Computed values

Crystal, Functional, Remark, Nearest-neighbor W distance at the lowest-energy site [angstrom], "Vertical adatom height in the most favourable adsorption site, referenced to the clean surface's outermost atom [angstrom]", net atomic charge from Bader analysis at the most stable site [e], "Absolute value of the Hirshfeld-projected spin moment on the adatom, most stable site [μ_B]"
a single W adatom on W(110) with Ag in a quarter of its top layer, r²SCAN+rVV10, the added element's arrangement is assumed, 2.45, 1.36, -0.13, 0.00